Computed values

crystal	space group	theory	result
Cd3Be2S5	Imm2, no. 44	GGA-PBEsol	lowest optical phonon at the zone centre (negative if imaginary) 47.49 cm⁻¹; mean electronic relative permittivity 6.048; long-wavelength refractive index (mean over directions) 2.459
LiPd2	Fd-3m, no. 227	LDA	lowest optical phonon at the zone centre (negative if imaginary) 53.16 cm⁻¹
HfZr3Co4Pt4In4	P-43m	MACE-MPA-0 (machine-learned potential)	lowest optical phonon at the zone centre (negative if imaginary) 39.42 cm⁻¹
Ti4Si3Ge	P2/m, no. 10	PET-OMAD-S (machine-learned potential)	lowest optical phonon at the zone centre (negative if imaginary) 19.20 cm⁻¹